SevenNet-l3i5 (machine-learned potential) predicts that tetragonal BaMgAl₃ (space group I4̄m2, tetragonal) (-1% uniaxial strain along [100]) has a strain energy per atom of 0.355 meV atom⁻¹ and an axial stress under uniaxial loading (tensile positive) of -0.452 GPa.